Simulation summary

DFT-HSE06 gives Ba2 Cs1 In1 O9 Pa2 (P4/mmm) a computed energy gap of 4.09 eV.